DFT results

PBE+D3(BJ) gives VMoS3Te (Pm, #6) a formation energy of -0.8 eV atom⁻¹.